DFT results

Er2CdGe2 [P4/mbm, No. 127] / r²SCAN / elastic stiffness constant C11 128 GPa / elastic stiffness constant C12 59.3 GPa / elastic stiffness constant C13 61.4 GPa / elastic stiffness constant C33 143 GPa / elastic stiffness constant C44 77.1 GPa / elastic stiffness constant C66 61.7 GPa
Sr2SnGeSe4 [P2/m, No. 10] / r²SCAN+rVV10 / elastic stiffness constant C44 45.2 GPa / elastic stiffness constant C55 45.2 GPa / elastic stiffness constant C66 31.6 GPa / elastic stiffness constant C15 -17.6 GPa / elastic stiffness constant C25 17.8 GPa / elastic stiffness constant C35 0.1 GPa
La8Ga2Ge [C2/m] / r²SCAN / elastic stiffness constant C44 28.3 GPa / elastic stiffness constant C55 4.5 GPa / elastic stiffness constant C66 17.1 GPa / elastic stiffness constant C15 -0.4 GPa / elastic stiffness constant C25 -1.6 GPa / elastic stiffness constant C35 0.2 GPa
Hf3Ni2RhAl3 [P-62m, No. 189] / r²SCAN / elastic stiffness constant C11 243 GPa / elastic stiffness constant C12 94.3 GPa / elastic stiffness constant C13 146 GPa / elastic stiffness constant C33 182 GPa / elastic stiffness constant C44 106 GPa